TaWZr2C4 in P2/m, no. 10 (in the unit cell of TaWV2C4) was studied in hybrid DFT (HSE06), where its mean density of states in a window of roughly ±0.2 eV centred on EF equals 0.224 states/eV per atom.

Within DFT (r2SCAN), Zr3C2 in P-3m1, no. 164 (under biaxial strain of -0.75% in the (11-20) plane) is found to have a mean density of states in a window of roughly ±0.2 eV centred on EF of 0.489 states/eV per atom, a strain energy of 1.695 meV/atom and a mean biaxial stress (tension positive) of -2.350 GPa.

Within HSEsol, Ca2MgPd2 in Immm, no. 71 (under biaxial strain of +2.4% in the (001) plane) is found to have a mean density of states in a window of roughly ±0.2 eV centred on EF of 0.355 states/eV per atom, a strain energy of 8.773 meV/atom and a mean biaxial stress (tension positive) of 2.670 GPa.

PdCuIn4 in P4/mmm, no. 123 was studied in N12 (remark: doubtful), where its mean density of states in a window of roughly ±0.2 eV centred on EF equals 0.340 states/eV per atom.